First-principles data

| Compound | Space group | Case | Method | Remark | Result |
|---|---|---|---|---|---|
| bimolecular gas-phase abstraction step CH₃ + SiCl(CH₃)₃ → CH₃Cl + Si(CH₃)₃ | - | - | transition-state theory with Eckart tunneling on ωB97M-V//ωB97X-D3(BJ) | - | log10 of the reaction probability per collision (100 °C, high-pressure limit) -26.9; log10 of the reaction probability per collision (200 °C, high-pressure limit) -22.0; log10 of the reaction probability per collision (300 °C, high-pressure limit) -18.8; log10 of the reaction probability per collision (400 °C, high-pressure limit) -16.5 |
| O-vacancy defect near the interface between GeO₂ and Ge(001) | - | 5.1 Å into the amorphous GeO2 from interface 2, total charge 0, reaction: Ge-Ge + a free H atom → Ge• + H-Ge, or a bridge of H | r2SCAN+rVV10 | one path at one site in one model; the start was held apart, and is no minimum; a doubtful saddle; may include a change elsewhere in the stack; no saddle lies above both ends; not checked against measurements | forward barrier 0.00 eV |
| gas-phase ligand-exchange reaction ZrHCl₃ + BH₃ → ZrH₂Cl₂ + BH₂Cl | - | - | collision-limit rate theory on r2SCAN-D4//ωB97X-D3(BJ) | not checked against measurements; no saddle was found, and the real rate may be far lower; the pair may be trapped as a complex | log10 of an upper bound on the rate constant in cm³ molecule⁻¹ s⁻¹ (100 °C, high-pressure limit) -24.6; log10 of an upper bound on the rate constant in cm³ molecule⁻¹ s⁻¹ (200 °C, high-pressure limit) -21.1; log10 of an upper bound on the rate constant in cm³ molecule⁻¹ s⁻¹ (300 °C, high-pressure limit) -18.8; log10 of an upper bound on the rate constant in cm³ molecule⁻¹ s⁻¹ (400 °C, high-pressure limit) -17.2 |
| cyclo[CH2CH2CH2CH2CH2CH2] adsorbed on Si/Ti-terminated C54-TiSi2(131) (axes a < b < c) | - | - | rev-vdW-DF2 | - | shortest bond from adsorbate C to surface Ti 2.60 Å; shortest bond from adsorbate H to surface Ti 2.06 Å; C-C bond length within the adsorbate 1.53 Å |
| bare β-Ga2O3(010) | - | ordered monolayer of the thiol C6H6S (R-SH → RS* + H*, R = phenyl, H* on a surface anion), 2.91 molecules per nm², 2 per cell | rev-vdW-DF2 | this kind of calculation missed its lab check; such changes were mostly too negative | change in work function on coating (the step in the vacuum level, with no band bending) -1.08 eV |
| diamond cubic Si | Fd-3m | Au on Si's site next to In on Si's site, charge 0, spin 1, about C3v symmetry, nucleus: Si with 4 Si at 2.35 to 2.36 Å, 7.73 Å from the atom with the most spin, mean of 6 alike | r2SCAN on HSE06 geometries | the ground state is unsure | net spin on the atom (in its Voronoi cell) 0.013 electrons |
| H₃O⁺-assisted cleavage of the Sc–O bond by HF in water for the Sc(OH)F(H₂O)-OSc(OH)₂(H₂O) cluster model of Sc₂O₃ | - | pathway with the new ligand coordinating to the metal first, 3 additional explicit waters, preformed etchant complex at 1 mol/L | ωB97M-V/C-PCM//B3LYP-D4 | this method missed its lab check; includes the metal's uptake of water; the metal may hold too few waters; forms with a further bridge, which can be much lower, were left out | Gibbs energy of the reactant complex relative to the separated reactants (25 °C) -209.9 kJ/mol; Gibbs energy of the second transition state relative to the separated reactants (Sc-O breaks, 25 °C) -205.9 kJ/mol |
| α-cristobalite SiO₂ (101) with silanol number α_OH = 4.9 nm⁻² (single silanols) | - | C atom (in C2H6GaO3; bonded to 3 H and O) of the adsorbed product of the step O-GaMe2* + O3 → O-GaMe(OOOMe)* (earlier: GaMe3 binds at O-H and loses Me as CH4), θ = 0.61 nm⁻² | r2SCAN on r2SCAN+rVV10 geometries | the product may have lower forms | Bader charge of C (ground state) 0.44 e; Bader charge of C (with the core hole, counting its charge) -0.61 e; adsorbate's gain of Bader electrons with the core hole (which overstates the charge transfer) 0.07 |
| Ge_Ti in a-TiB₂ | - | mean value over the sites sampled | DFT-r2SCAN | a learned potential made the glass | Bader charge of Ge 0.19 e; Bader volume of Ge 14.4 Å³; magnetic moment of Ge 0 μB; distance from Ge to its nearest atom 2.22 Å |
| pre-reactive complex in the gas-phase reaction of ReCl₅ with (CH₃)₂NNH₂ forming Re(CH₃N(CH₃)NH)Cl₄ and HCl | - | spin triplet | PBE0-D3(BJ)//ωB97X-D3(BJ) | not checked against measurements; strong spin-orbit coupling is left out | enthalpy at 298 K relative to the separated reactants -120.2 kJ/mol |
| gaseous Zn(SH)2 | - | name: bis(sulfanyl)zinc | binary-encounter-Bethe (BEB) theory on G0W0 levels//ωB97X-D3(BJ) | not checked against measurements | electron energy at the peak of the ionization cross section 66 eV |
| β-silicon nitride | - | pair made of a vacancy on the nitrogen sublattice and an aluminum-for-silicon substitution, nitrogen site having 3 silicon neighbours, mean distance 1.74 Å, excess of spin-up over spin-down worth 1 μB at charge -1 and 0 μB at charge -2 | DD-r2SCAN | the pair isn't bound at some charges; such values missed their lab check | vertical emission energy if radiative (electron capture at charge -1) 1.39 eV; vertical photoionization energy (electron release from charge -2) 3.29 eV; vertical emission energy if radiative (hole capture at charge -2) 3.66 eV; vertical photoionization energy (hole release from charge -1) 5.56 eV |
| a-As₂Se₃ | - | reaction Se-Se + HF → Se-F + H-Se of one molecule with one Se-Se bond, at one typical 2.37 Å bond, attacked Se bonded to 1 Se and 1 As, leaving Se bonded to 1 Se and 1 As at 90° to the bond | transition-state theory on r2SCAN+rVV10 | not checked against measurements; a learned potential made the glass; other bonds change too; no tunnelling or back reaction | log10 of the prefactor in s⁻¹ (including the zero-point term, 25 °C) 13.7; log10 of the rate constant in s⁻¹ (once the molecule is beside the bond, 400 °C) -1.9; log10 of the rate per bond in s⁻¹ (in equilibrium with the gas at 1 bar, 400 °C) -6.3; log10 of the prefactor in s⁻¹ (including the zero-point term, 400 °C) 12.7; log10 of the rate constant in s⁻¹ (once the molecule is beside the bond, 900 °C) 4.0; log10 of the rate per bond in s⁻¹ (in equilibrium with the gas at 1 bar, 900 °C) -1.1 |
| a single W adatom on Cu(100) with a quarter monolayer of C | - | - | RPBE | not checked against measurements; a lower site may have been missed; the adatom is metastable, as it's lower once it enters or rearranges the surface; functionals disagree on its spin; the added element's arrangement is assumed | hopping diffusion barrier in the easiest direction 0.655 eV |
| Si2N2O | Cmc21 | B on Si's site next to C on N's site, charge -1, spin 1/2, about C1 symmetry, nucleus: Si with 1 O at 1.63 Å, 2 N at 1.72 to 1.75 Å and 1 C at 1.81 Å, 1.81 Å from the atom with the most spin | DD-PBE0 on HSE06 geometries | - | net spin on the atom (in its Voronoi cell) 0.025 electrons |
| Ru(0001), with a quarter layer of O in hcp hollows (2×2) | - | C atom (bonded to H and 2 C, and to Ru of the surface; C-C 1.45 to 1.53 Å, C-surface Ru 2.18 Å; one of 2 alike) of intact adsorbed CpH, coverage 0.99 per nm² | r2SCAN on r2SCAN+rVV10 geometries | a bond of the surface opens | Bader charge of C (ground state) -0.11 e; Bader charge of C (with the core hole, counting its charge) -1.11 e; adsorbate's gain of Bader electrons with the core hole (which overstates the charge transfer) 0.79; range of the initial-state C 1s shifts over the like atoms (highest less lowest) 0.06 eV |